crystal	symmetry	theory	DOS near E$_F$ (about ±0.4 eV) [states/eV per atom]
orthorhombic ordered In$_{1.5}$Ga$_{0.5}$NAs	Amm2	DFT (PBEsol)	0.185